{"compound": "ZrO2 in non-crystalline form", "system": "reaction Zr-O + CH3OH → Zr-OCH3 + H-O of one molecule with one Zr-O bond, for a single typical 2.38 Å bond, target Zr 6-fold coordinated by O, leaving O 4-fold by Zr at 86°, 92° and 92° to the bond", "method": "r2SCAN+rVV10", "remark": "this method missed its lab check on reaction energies; a learned potential made the glass; other bonds change too; the search is unsure in glasses with a metal; the molecule splits at another bond first", "free energy of reaction (each gas at 1 bar, 25 °C) [eV]": 2.92, "free energy of reaction (each gas at 1 bar, 400 °C) [eV]": 3.70, "free energy of reaction (each gas at 1 bar, 900 °C) [eV]": 4.70}
{"compound": "zinc-blende silicon carbide", "system": "substitutional Ti impurity at the C site, +1 charge state, spin 1/2, Ti relaxed to an interstitial-like position next to its vacated site, excluding scattering by free carriers", "method": "r2SCAN + T-matrix and Boltzmann transport", "remark": "this method missed its lab check on dopants that give free carriers; the defect's scattering is probably a little low; leaves out scattering by the defect's spin or reorientation; may not be converged in the phonon mesh", "threshold defect concentration (lowering the lattice thermal conductivity at 300 K by 10%) [cm⁻³]": 2.2e+18, "threshold defect concentration (lowering the lattice thermal conductivity at 300 K by 50%) [cm⁻³]": 4.1e+19}
{"compound": "amorphous ternary oxide containing indium and gallium in a mole ratio of 1 to 2", "system": "H on metal at an O vacancy holding one H (charge +1)", "method": "LAK on r2SCAN geometries", "remark": "such values missed their lab check, which had only other elements; a learned potential made the glass; some sites aren't minima in HSE06; some sites include a lasting rearrangement of the glass", "size of the quadrupole coupling C_Q of ²H (mean over 24 sites) [MHz]": 0.072, "size of the quadrupole coupling C_Q of ²H (lowest of 24 sites) [MHz]": 0.041, "size of the quadrupole coupling C_Q of ²H (highest of 24 sites) [MHz]": 0.101, "scatter (1σ) of the size of the quadrupole coupling C_Q of ²H (over 24 sites) [MHz]": 0.016, "size of the quadrupole coupling C_Q of ²H (mean over the 5 sites where it's bonded to 1 Ga) [MHz]": 0.080, "size of the quadrupole coupling C_Q of ²H (mean over the 6 sites where it's bonded to 2 Ga) [MHz]": 0.073}
{"compound": "zincite (zinc oxide)", "system": "Vac_O-mediated S_O diffusion, path: the lowest for long-range travel within one plane, charge +2", "method": "HSE06", "remark": "a rival form or path lies close; not checked against measurements", "lowest principal value of the saddle's elastic dipole less the ground state's orientation average (positive if it expands the crystal) [eV]": -9.3, "middle principal value of the saddle's elastic dipole less the ground state's orientation average (positive if it expands the crystal) [eV]": -2.3, "highest principal value of the saddle's elastic dipole less the ground state's orientation average (positive if it expands the crystal) [eV]": 1.0}
{"compound": "non-crystalline InGaZnO4 formed by cooling at 270 kelvin per picosecond", "system": "O atom (neighbours Zn at 1.85 Å (which has 3 O), In at 2.03 Å (4 O), In at 2.22 Å (6 O); 3.19 Å from the defect) at an O vacancy (charge +2; the missing O was bonded to 2 In and 1 Zn; nearest metals Zn at 2.0 Å, In at 2.0 Å, In at 2.6 Å, Ga at 3.1 Å and Ga at 3.2 Å), spectrum broadened by 1 eV, photon energies calibrated using the experimental ZnO peak", "method": "r2SCAN with half a core hole", "remark": "such values missed their lab check; a learned potential made the glass", "onset of the O K-edge absorption (where the cross-section reaches 0.25 Mb) [eV]": 530.83, "centroid of the O K-edge absorption (over 528 to 548 eV) [eV]": 538.50, "peak energy of the O K-edge absorption (1st of 3 peaks) [eV]": 533.9, "peak energy of the O K-edge absorption (2nd of 3 peaks) [eV]": 539.9, "peak energy of the O K-edge absorption (3rd of 3 peaks) [eV]": 543.7}
{"compound": "abstraction reaction Zn(C2H5)2 + NH2 → Zn(C2H4)(C2H5) + NH3 in the gas phase", "method": "CCSD(T)//ωB97X-D3(BJ)", "reaction enthalpy at 298 K [kJ/mol]": -56.9}
{"compound": "the intermediate in the aqueous oxidation of the Ge-Si bond of Ge(SiH3)2(OH)-SiH3 (a cluster model of SiGe) by ClO⁻", "system": "3 further explicit waters, etchant at 1 mol/L, multistep oxidation; at this point: with the bond whole", "method": "B3LYP-D4/C-PCM", "Ge-Si distance (bond to the leaving group) [Å]": 2.427}
{"compound": "α-aluminum oxide", "space_group": "R-3c", "system": "substitutional C impurity at the O site neighboring a substitutional Si impurity at the Al site, lowest-energy structure taken separately for each charge", "method": "HSE06", "remark": "the supercell may bias an open shell's anisotropy; not checked against measurements", "transition level above the valence band top at a hydrostatic volume change of -1.5% (+1/0) [eV]": 3.097, "transition level above the valence band top at a hydrostatic volume change of +1.5% (+1/0) [eV]": 3.085, "transition level above the valence band top at -2% biaxial strain in the (001) plane (+1/0) [eV]": 3.116, "transition level above the valence band top at +2% biaxial strain in the (001) plane (+1/0) [eV]": 2.873, "transition level above the valence band top at -1% strain under uniaxial stress along [100] in the most favourable orientation (+1/0) [eV]": 3.106, "transition level above the valence band top at +1% strain under uniaxial stress along [100] in the most favourable orientation (+1/0) [eV]": 3.061}
{"compound": "monoclinic hafnia", "space_group": "P2_1/c", "system": "W in an interstitial position, M_tot = 1 μ_B at q = -3, M_tot = 0 μ_B at q = -4", "method": "r2SCAN", "remark": "one charge is never the lowest (negative U); one charge would lose its carrier to a band; such values missed their lab check", "relaxation energy (charge -3, from the geometry of charge -4) [eV]": 0.84, "Huang Rhys factor (charge -3, from the geometry of charge -4)": 38, "effective phonon energy (charge -3, along the -3/-4 configuration coordinate) [meV]": 16, "relaxation energy (charge -4, from the geometry of charge -3) [eV]": 0.94, "Huang Rhys factor (charge -4, from the geometry of charge -3)": 45, "effective phonon energy (charge -4, along the -3/-4 configuration coordinate) [meV]": 16}
{"compound": "cubic ScAl", "space_group": "Pm-3m", "system": "Ru diffusion via vacancies, Al-substitutional, in a pair with V_Al, rich limits at Δμi = 0 or zero vacancy formation energy, whichever is reached first, without other compounds", "method": "r2SCAN", "remark": "this method missed its lab check; the whole cell distorts, so it may depend on the cell's size; an upper bound; diffusion in real samples may be far faster", "activation energy of diffusion with equilibrium vacancies (Sc-rich) [eV]": 3.24, "activation energy of diffusion with equilibrium vacancies (Al-rich) [eV]": 4.22}
{"compound": "initially bare Si(100), with buckled dimers (p(2×2)), after adding 10.2 Cl per nm²", "system": "one impact of a neutral 50 eV Ar atom, incident along the normal, aimed at a point 0.1 Å from the middle of the widest gap between the top atoms, on a line that passes 0.29 Å from Cl 1.1 Å below the top and 0.60 Å from Si 3.0 Å below the top, slab at 0 K, depths below the host's highest atom, negative above it", "method": "r2SCAN molecular dynamics", "remark": "one trajectory, not a mean", "kinetic energy of the projectile (at 0.8 fs) [eV]": 50.01, "kinetic energy of the projectile (at 5 fs) [eV]": 49.93, "kinetic energy of the projectile (at 9.2 fs) [eV]": 48.82, "kinetic energy of the projectile (at 13.5 fs) [eV]": 41.54, "kinetic energy of the projectile (at 18.8 fs) [eV]": 14.15, "kinetic energy of the projectile (at 20.1 fs) [eV]": 8.46}
{"compound": "initially bare InP(110), after adsorbing 2.7 I per nm²", "system": "1.47 nm² cell", "method": "RPBE//r2SCAN+rVV10", "remark": "a rebuilt layer, which a real surface needn't reach; r2SCAN+rVV10 missed its lab check on level shifts", "shift of the vacuum level from the unmodified surface (against the potential deep in the slab) [eV]": 0.69}